Simulation summary

- one Ne atom on free-standing graphene with a divacancy whose 4 rim atoms are replaced by N: r2SCAN+rVV10 (remark: r2SCAN+rVV10 missed its lab check on the few such cases measured) relative energy of the membrane-crossing TS (free gas + sheet = 0) 3.10 eV, physisorption binding energy Eb (negative for a bound state) -0.075 eV, energy difference between the permeation transition state and the physisorbed state 3.17 eV